LaYS3 (Pnma); r2SCAN; high-frequency dielectric constant: 6.91; lattice contribution to the static dielectric constant: 11.8; optical refractive index: 2.63; n_max − n_min: 0.037; reflectivity below the band gap: 0.201; electronic polarisability: 18.6 Å³ per formula unit
monoclinic AlLiP2S6 (C2/c, #15); r2SCAN; Fröhlich polaron binding energy Ep (hole): 84 meV; Fröhlich binding energy for electrons: 65 meV
orthorhombic Ca2GeO4 (Fddd, #70), conduction electrons; HSE06+SOC; Seebeck coefficient α for a doping density of 1e+18/cm³ at 600 K: -474 uV/K; Seebeck coefficient α for a doping density of 1e+19/cm³ at 600 K: -279 uV/K; Seebeck coefficient α for a doping density of 1e+20/cm³ at 600 K: -111 uV/K
tetragonal silver indium gallium telluride Ag2InGaTe4 (I-4, #82); r2SCAN and r2SCAN+rVV10; high-frequency dielectric constant: 9.82; lattice contribution to the static dielectric constant: 2.27; optical refractive index: 3.13; n_max − n_min: 0.027; reflectivity below the band gap: 0.266; electronic polarisability: 45.3 Å³ per formula unit
Cs2Pd3Se4 (Fmmm); r2SCAN+rVV10; rms vibrational amplitude of cesium along a single axis at T = 298 K: 0.156 Å; rms vibrational amplitude of palladium along a single axis at T = 298 K: 0.130 Å; rms vibrational amplitude of selenium along a single axis at T = 298 K: 0.137 Å
tetragonal indium fluoride InF (P4/nmm, #129), conduction electrons; HSE06+SOC; Seebeck coefficient α for a doping density of 1e+18/cm³ at 300 K: -8 uV/K; Seebeck coefficient α for a doping density of 1e+19/cm³ at 300 K: -8 uV/K; Seebeck coefficient α for a doping density of 1e+20/cm³ at 300 K: -8 uV/K; Seebeck coefficient α for a doping density of 1e+21/cm³ at 300 K: -9 uV/K
trigonal TaAl3Sr3Si2O14 (P321, #150), at a temperature of 300 K; r2SCAN; phonon thermal conductivity in the a direction inside one 100 nm grain: 1.9 W m-1 K-1; grain-interior phonon thermal conductivity parallel to b at 100 nm grain size: 1.9 W m-1 K-1; lattice thermal conductivity along the c axis within a single 100 nm grain: 3.0 W m-1 K-1
hexagonal aluminum vanadium oxide AlVO4 (P6_3mc, #186), conduction electrons; HSE06+SOC; maximum S²σ/τ at 300 K: 14 ×10¹⁰ W/(m K² s); maximum S²σ/τ at 600 K: 20 ×10¹⁰ W/(m K² s); maximum S²σ/τ at 900 K: 21 ×10¹⁰ W/(m K² s)
monoclinic CoCu4Ge2S7 (C2, #5); r2SCAN; centroid of the Cu-projected phonon DOS: 122 1/cm; centroid of the Co-projected phonon DOS: 176 1/cm; centroid of the Ge-projected phonon DOS: 195 1/cm; centroid of the S-projected phonon DOS: 277 1/cm
SrZnO2 (P3121), at 300 K; r2SCAN; lattice thermal conductivity κL in the a direction: 1.7 W m-1 K-1; b-axis lattice thermal conductivity: 1.7 W m-1 K-1; κL,c: 2.1 W m-1 K-1
KSbO3 (R-3); r2SCAN; cV(298 K): 0.459 J g⁻¹ K⁻¹
hexagonal potassium tin antimonide KSnSb (P6_3mc, #186), at a temperature of 300 K; r2SCAN+rVV10; 50% thermal conductivity accumulation frequency: 34 1/cm; 90% thermal conductivity accumulation frequency: 59 1/cm
tetragonal Zn2GeSiN4 (I-4, #82); r2SCAN (remark: signs depend on the cell's orientation); piezoelectric coefficient d14: 2.7 pC/N; piezoelectric coefficient d15: -0.1 pC/N; piezoelectric coefficient d31: -0.2 pC/N; piezoelectric coefficient d36: 2.2 pC/N
NiW3(PO4)6 (P1); r2SCAN+U and HSE06 (remark: signs depend on the cell's orientation); piezoelectric coefficient d31: 2.3 pC/N; piezoelectric coefficient d32: 2.1 pC/N; piezoelectric coefficient d33: -4.0 pC/N; piezoelectric coefficient d34: -1.0 pC/N; piezoelectric coefficient d35: 1.2 pC/N; piezoelectric coefficient d36: -0.8 pC/N
antifluorite K2O; r2SCAN; centroid of the K-projected phonon DOS: 133 1/cm; centroid of the O-projected phonon DOS: 230 1/cm
triclinic lutetium zirconium oxide Lu4Zr3O12 (P-1, #2); r2SCAN; pressure coefficient dω/dp of the highest optical phonon: 4.0 cm-1/GPa; Grüneisen parameter of the highest-frequency mode: 0.97; lowest mode gamma of vibrations at 50 cm-1 or higher: -0.6; B: 174 GPa
monoclinic AuAsO2 (C2, #5), at a temperature of 300 K; r2SCAN+rVV10; phonon thermal conductivity in the a direction inside one 100 nm grain: 3.0 W m-1 K-1; grain-interior phonon thermal conductivity parallel to b at 100 nm grain size: 1.5 W m-1 K-1; lattice thermal conductivity along the c axis within a single 100 nm grain: 1.0 W m-1 K-1
rhombohedral NiSiF6 (R-3, #148), at a temperature of 600 K; r2SCAN+U; upper cut-off frequency enclosing 50% of the integrated spectral thermal conductivity κ(ω) for 100 nm grains: 82 1/cm; upper cut-off frequency enclosing 90% of the integrated spectral thermal conductivity κ(ω) for 100 nm grains: 235 1/cm
FeS6F2 (P-1); r2SCAN+rVV10; closest Fe–F contact distance: 1.88 Å; closest S–S contact distance: 2.05 Å
cubic Ni2Hg2OF6 (Fd-3m, #227); r2SCAN+U; rms vibrational amplitude of mercury along a single axis at T = 298 K: 0.092 Å; rms vibrational amplitude of nickel along a single axis at T = 298 K: 0.075 Å; rms vibrational amplitude of oxygen along a single axis at T = 298 K: 0.098 Å; rms vibrational amplitude of fluorine along a single axis at T = 298 K: 0.104 Å
hexagonal ZnBaOTe (P6_3mc, #186), at a temperature of 300 K; r2SCAN+rVV10; median mean free path of heat-carrying phonons: 20 nm; median vg of heat-carrying phonons: 1.7 km s⁻¹; thermal-conductivity-weighted median phonon lifetime: 11 ps
orthorhombic magnesium boride MgB7 (Imma, #74); r2SCAN; mean on-site interatomic force constant (IFC) for Mg: 136 N/m; mean on-site interatomic force constant (IFC) for B: 335 N/m
Cu2MgSe2 (R-3m), holes; HSE06+SOC; Seebeck coefficient α for a doping density of 1e+18/cm³ at 900 K: 739 uV/K; Seebeck coefficient α for a doping density of 1e+19/cm³ at 900 K: 542 uV/K; Seebeck coefficient α for a doping density of 1e+20/cm³ at 900 K: 348 uV/K; Seebeck coefficient α for a doping density of 1e+21/cm³ at 900 K: 168 uV/K
monoclinic SnAgTeO6 (C2/c, #15); r2SCAN; cV(298 K): 0.373 J g⁻¹ K⁻¹